Calculated properties

Within r²SCAN, neutral antisite Au on the Bi sublattice in tetragonal Au5BiMg (No. 123) (28-atom host supercell) is found to have a mean outward NN displacement Δr around the defect of -0.098 Å and a largest atomic shift in the host crystal of 0.106 Å.
Cu2NbVO6 (R3) was studied in PET-OMat-S+D3(BJ) (machine-learned potential), where its highest Γ-point phonon frequency of the simulation cell equals 695.7 cm^-1.
Within LDA, the (110) surface of tetragonal Co2NbSc (No. 123) (4.3 Å thick film) is found to have an electronic DOS in a window of about ±0.2 eV centered on the Fermi energy of 0.839 states/eV per atom and a largest on-site spin moment of 0.000 μB.
Within r2SCAN+D3(BJ), a two-dimensional crystal of trigonal At2CLu2 (No. 164) (3L) is found to have an EA of 4.07 eV.
Within LDA, tetragonal ordered YGa0.2Al0.8 (No. 123) is found to have an electronic DOS in a window of about ±0.2 eV centered on the Fermi energy of 0.393 states/eV per atom.
Within GGA-PBEsol, the (110) surface of tetragonal ordered CoGa0.8Al0.2 (No. 123) (4.0 Å thick film) is found to have an electronic DOS in a window of about ±0.2 eV centered on the Fermi energy of 1.556 states/eV per atom, a spin polarization near EF of -61.27 % and a largest on-site spin moment of 0.794 μB.
The (110) surface of cubic CoMnRuSi (No. 216) (8.1 Å thick film) was studied in TM, where its electronic DOS in a window of about ±0.2 eV centered on the Fermi energy equals 0.729 states/eV per atom, its spin polarization near EF equals 45.56 % and its largest on-site spin moment equals 3.464 μB.
A Br atom occupying a Te lattice site (site 1 of 2) in trigonal S2SeTeZn4 (No. 156) (1 in every 8 substituted) was studied in r2SCAN+SOC, where its substitutional energy equals 0.59 eV.
Within vdW-DF-cx, the (100) surface of orthorhombic BaMgO5Y2 (No. 71) (7.5 Å thick film) (remark: doubtful: it includes the strain energy of another functional's geometry) is found to have a surface energy γ of 1.44 J/m^2.
An Ir atom occupying a Ga lattice site in AsGa (1 in every 16 substituted) was studied in MS1 (remark: doubtful: the moment doesn't fit the electron count, so bands are partly filled on this k-mesh), where its net spin magnetisation per cell equals 0.676 μB and its largest on-site spin moment equals 0.242 μB.
A neutral Ti self-interstitial in cubic P3Ti4 (No. 220) (P-rich limit, 28-atom supercell) was studied in MACE-MPA-0 (machine-learned potential), where its formation enthalpy equals 6.37 eV.
Within GGA-PBEsol, a neutral missing Ba atom in tetragonal Al7Ba2Zn (No. 115) (40-atom supercell, elemental reference states) (remark: doubtful) is found to have a formation enthalpy of 3.52 eV.
Within HISS, a (10-10) film of MnNi5 (about 7 Å thick ({11-20} on the underlying hexagonal axes)) is found to have a net magnetization of 1.35 μB/atom.
Within GGA-PBEsol, a neutral missing Sb atom in tetragonal Ga2Nb5Sb (No. 140) (32-atom supercell, elemental reference states) is found to have a formation enthalpy of 5.01 eV.
rhombohedral Ca3Cu7Zn2 (No. 166) was studied in HSE, where its formation energy per atom equals -0.13 eV per atom.
Within PET-MAD-S 1.6+D3(BJ) (machine-learned potential), a two-dimensional crystal of monoclinic ordered W0.5Mo0.5S2 (No. 7) (1-layer slab) is found to have a formation energy per atom of -0.95 eV per atom.
Within HSE, neutral antisite Te on the In sublattice in a sheet of AuInTe2 (32-atom host supercell) is found to have an ionization potential of 5.22 eV.
The (100) surface of monoclinic B2CS3Zr6 (No. 12) (22.5 Å thick film) was studied in r²SCAN, where its work function Φ equals 3.56 eV.
Within GGA-PBEsol, the (11-20) surface of MgPbSnSe3 (P3m1) (6.2 Å film) is found to have an ionization potential of 4.47 eV.
Within r2SCAN+D3(BJ), a La atom occupying a Ba lattice site in rhombohedral double perovskite Ba2BiO6Ta (1 in every 8 substituted) is found to have a net spin magnetisation per cell of 1 μB and a largest on-site spin moment of 0.156 μB.
monoclinic Mo2Nb6Ta (No. 12) was studied in PET-OMat-S (machine-learned potential), where its K0 equals 189 GPa.
A Mn atom occupying a vanadium lattice site (site 3 of 3) in trigonal Al2C2V3W (No. 156) (1 in every 12 substituted) was studied in r²SCAN, where its a-axis lattice constant equals 2.920 Å, its c-axis length equals 13.21 Å, its mean dopant–neighbour distance over the 3 closest atoms equals 2.039 Å and its change in average atomic volume equals -0.011 %.
Within r²SCAN, the (100) surface of tetragonal Au2RhY (No. 139) (8.0 Å thick film) is found to have a surface energy γ of 1.61 J/m^2.
A B atom occupying a N lattice site in orthorhombic CNNb2 (No. 36) (1 in every 8 substituted) was studied in r²SCAN, where its electronic DOS in a window of about ±0.4 eV centered on the Fermi energy equals 0.578 states/eV per atom.